First-principles data

Si0.5Ge0.5(100)-2×1 capped with one H per dimer atom, etch step (*Si)SiH3 + H(g) → *Si• + SiH4(g) (H• breaking the last Si-Si back bond; once the site has reacted with 2 H2), at a site where one Si atom starts bonded to H at 1.49, H at 1.49, H at 1.49, Si at 2.35 Å, 1.22 nm² cell by RPBE//r2SCAN+rVV10 (remark: r2SCAN+rVV10 missed its lab check on barriers; no saddle was found; one random arrangement of the alloy; semilocal DFT tends to lower or remove radicals' barriers) -> overall activation barrier including product desorption (maximum energy increase from any state to a subsequent one) 0.00 eV
(0001) face of 4H-SiC with one hydrogen atom bonded to every surface silicon atom, etch step (*C)3SiH + F(g) → (*C)3Si• + HF(g) (F• taking H), 0.98 nm² cell by HSE06-D3(BJ)//r2SCAN+rVV10 with a ωB97M-V cluster correction (remark: r2SCAN+rVV10 missed its lab check on barriers; a lower path may exist; no saddle was found; on the hexagonally stacked one of this polytype's two terraces; semilocal DFT tends to lower or remove radicals' barriers) -> overall E_a (max. rise from any state to a later one, incl. desorption) 0.13 eV
amorphous SiO2 with 4.1 OH groups per square nanometer, reaction O-H* + (O)2Zr(NMe2)2* → (O)3Zr(NMe2)* + HNMe2 (later ligand exchange; following O-H* + Zr(NMe2)4 → O-Zr(NMe2)3* + HNMe2 and then O-H* + O-Zr(NMe2)3* → (O)2Zr(NMe2)2* + HNMe2; the grafted Zr is bonded to two O of the surface), 1.45 nm² cell by HSE06-D3(BJ)//r2SCAN+rVV10 (remark: r2SCAN+rVV10 missed its lab check on barriers; may be largely strain; no saddle was found; one patch of a glass that a learned potential made) -> effective energy barrier including the desorption step (largest climb from any state to any later state) 0.99 eV
F-covered monoclinic ZrO2(-111), 18.0 F atoms/nm², ligand transfer F* + TiCl4 → Cl* + TiFCl3, which hands Cl to a top Zr atom (originally bonded to 5 F and 3 O), 1.33 nm² cell by RPBE//r2SCAN+rVV10 (remark: r2SCAN+rVV10 missed its lab check on barriers; a higher saddle may lie on the way; a lower path may exist; other bonds change too; the product has a lower form; the starting site has a lower form; the surface is metastable, as it has a lower form) -> overall activation barrier including product desorption (maximum energy increase from any state to a subsequent one) 1.52 eV